DFT results

Task: estimate the HSE06 on r2SCAN geometries result for the metal atom (of those within 4 Å) whose 1s level changes most at interstitial H (charge +1) in indium zinc oxide (amorphous, 5 In per 1 Zn) (remark: such values missed their lab check; a learned potential made the glass; some sites include a lasting rearrangement of the glass).
Answer: zinc-67 quadrupolar coupling magnitude C_Q averaged across 7 sites where the atom is zinc 27.2 MHz, ⁶⁷Zn NMR quadrupolar coupling magnitude abs(C_Q), lowest of 7 Zn sites 17.3 MHz, unsigned ⁶⁷Zn QCC (C_Q), max. over 7 Zn sites 55.8 MHz and ⁶⁷Zn NQCC (C_Q) magnitude scatter (1σ, N = 7 Zn sites) 15.1 MHz

Task: estimate the LAK on r2SCAN geometries result for a metal with a share of the trapped electrons at an O vacancy holding one H (charge -1; with two electrons trapped on metals) in indium zinc oxide (amorphous, 1 In per 3 Zn) (remark: such values missed their lab check; a learned potential made the glass; most sites may ionize in a larger cell; some sites aren't minima in HSE06; some sites include a lasting rearrangement of the glass; most sites are probably less stable than at charge +1).
Answer: size of the quadrupole coupling C_Q of ⁶⁷Zn, mean over the 14 sites where it's bonded to 3 O 22.3 MHz